DFT results

Q: What does PBEsol ΔSCF on r2SCAN+rVV10 geometries give for a surface Mo atom (bonded to 2 O and 10 Mo, and to O and C of the adsorbate; 0.9 Å below the adsorbate-free surface's top heavy atom) beside intact adsorbed CO2 on Mo(110) slab with a p(2×1) array of O adatoms in threefold-coordinated hollows (½ monolayer) (coverage 0.89 per nm²)?
A: The Mo 3d5/2 BE (vs. E_F, one-point calibration to experiment) is 228.46 eV and the binding energy offset of the molybdenum 3d5/2 photoemission peak from the substrate's own peak is 0.57 eV.

Q: What does PBEsol ΔSCF on r2SCAN+rVV10 geometries give for a Mo atom (in C2H5Cl3Mo; bonded to C and 3 Cl, and to O of the surface) of the adsorbed product of the step O-MoCl4* + BEt3 → O-MoEtCl3* + BEt2Cl (earlier: MoCl5 binds at O-H and loses Cl as HCl) on α-cristobalite SiO2(101) with 4.9 single silanols per nm² (coverage 0.61 per nm²) (remark: its lab check passed, but had no case like this; its calibration, in a metal, may not carry over; the product may have lower forms; about the mean of a spin-split line; functionals disagree widely; less sure for a transition metal in a compound)?
A: The Mo 3d5/2 XPS binding energy referred to the vacuum level of the surface before adsorption and calibrated to a single measured peak is 237.22 eV.